Simulation summary

According to r2SCAN+rVV10, a free-standing (010) film of 6 cation layers cut from polar orthorhombic (Pca21) Hf0.5Zr0.5O2 (polar axis c, Hf and Zr in alternate planes, 2×1 cell, bare, doped with 1 Si for Hf per 53 Å² cell, dopants in the second cation layer) (remark: not checked against measurements; the k-mesh can miss a band edge) has an ionization energy (IE) on the side nearer the dopant atoms of 8.23 eV, a far-side ionization potential (IP) of 8.10 eV, an EA (surface nearest the dopants) of 4.39 eV, an electron affinity of the far surface of 4.25 eV and a calculated bandgap (counting any surface states) of 3.84 eV.
At the r2SCAN+rVV10 level, an m-ZrO$_{2}$ (111) slab in vacuum (P21/c, 6 cation layers) (bare, doped with 2 N for O and 1 O vacancy per 49 Å² cell, dopants in the outermost cation layer) (remark: not checked against measurements; the k-mesh can miss a band edge) shows an ionization energy (IE) on the side nearer the dopant atoms of 6.05 eV, a far-side ionization potential (IP) of 6.73 eV, an EA (surface nearest the dopants) of 2.34 eV, an electron affinity of the far surface of 3.01 eV and a calculated bandgap (counting any surface states) of 3.72 eV.